Computed values

Calculations on the ligand transfer F* + SiH2Cl2 → Cl* + SiH2FCl, which hands Cl to a top Al atom (originally bonded to 3 O and 3 F) on fluorinated α-Al2O3(0001), θ(F) = 15.3 nm⁻² (1.37 nm² slab cell) with RPBE//r2SCAN+rVV10 (remark: not checked against measurements) yield an energy of adsorption before the reaction step (negative if bound) of 0.15 eV and a reaction energy from the separated reactants to the separated products, in the surface's lowest form found of 0.92 eV. With r2SCAN+rVV10 on r2SCAN geometries, we obtain for an extra Ta atom in fluorosilicate glass (SiOF) with 7% F (net charge +1, mean of the cells) (remark: not checked against measurements; the glass is a bond-switching model; a saddle is unconfirmed; a lower path may be missing; an electronic state is unsure) an energy barrier to migrate 10 Å from the most stable site of 3.56 eV. With PBEsol ΔSCF on r2SCAN+rVV10 geometries, we obtain for a Ge atom (in GeH3; bonded to 3 H, and to N of the surface) of reacted GeH4 (split into GeH3 (on N and Si) and H (on Si)) on bare β-Si3N4(0001) (coverage 0.67 per nm²) (remark: its lab check passed, but had no case like this; the surface is metastable, as it has a lower form; a 3p hole stands in for the 3d one; other products may be lower) a BE(Ge 3d5/2) relative to E_vac of the surface prior to adsorption (single-line experimental calibration) of 37.16 eV. With PBEsol + Kubo-Greenwood, we obtain for the amorphous phase of Ti45Si30O25 (liquid-quenched, without atomic vibrations) (remark: the same calculation in r2SCAN missed its lab check on glasses; a learned potential made the glass) a residual electrical resistivity of 233 uOhm cm.